Calculated properties

## Pt3NiSe8 [R-3m]
r2SCAN+rVV10 results
unit-cell parameter a: 7.296 Å
cell length c: 17.08 Å

## zinc metasilicate [Ibam], Pb atom occupying a Zn lattice site (Pb_{Zn}), 1/8 substitution
GGA-PBEsol results
unit-cell parameter a: 9.289 Å
b: 10.99 Å
cell length c: 5.514 Å
mean dopant-site bond length (CN = 4): 2.355 Å
relative change in volume per atom: 0.490 %

## Co1 Ru1 Sc2 [Fm-3m]
r²SCAN results
unit-cell parameter a: 6.298 Å

## Co1 Ir2 Ni1 [I4/mmm]
r²SCAN results
unit-cell parameter a: 3.781 Å
cell length c: 7.141 Å

## Al2B5N7 [R3m], C substituting for N (site 4 of 7), 14.3% C
r²SCAN results
unit-cell parameter a: 2.726 Å
cell length c: 47.69 Å
mean dopant-site bond length (CN = 3): 1.710 Å
relative change in volume per atom: 2.109 %

## RbBC4N4 [I41/a], Ge substituting for B, 1 in 4
r²SCAN results
remark: doubtful: the cell's symmetry or starting geometry may have kept it from a lower structure
unit-cell parameter a: 7.211 Å
cell length c: 14.72 Å
mean dopant-site bond length (CN = 4): 1.904 Å
relative change in volume per atom: 3.241 %

## Fe1 Mn3 Ni6 Pt2 [Pmm2]
GGA-PBEsol results
unit-cell parameter a: 3.570 Å
b: 5.125 Å
cell length c: 7.753 Å

## Cu1 Ge1 Rh2 [Fm-3m]
r²SCAN results
unit-cell parameter a: 5.932 Å

## As1 Sb1 Sn1 Zn1 [Cc], Pb atom occupying a Sn lattice site (Pb_{Sn}), 1/8 substitution
r²SCAN results
unit-cell parameter a: 8.635 Å
b: 8.647 Å
cell length c: 7.465 Å
mean dopant-site bond length (CN = 4): 2.809 Å
relative change in volume per atom: 0.699 %

## Mo2V2S7Se [P3m1]
rVV10 results
unit-cell parameter a: 3.231 Å
cell length c: 24.66 Å

## Ag1 Ni1 Sr3 [P-1]
r²SCAN results
unit-cell parameter a: 4.154 Å
b: 9.408 Å
cell length c: 9.512 Å

## HgTe [P3221], Mg substituting for Hg, 8.33% Mg
HSE06 results
unit-cell parameter a: 4.629 Å
cell length c: 10.41 Å
mean dopant-site bond length (CN = 2): 2.798 Å
relative change in volume per atom: -0.500 %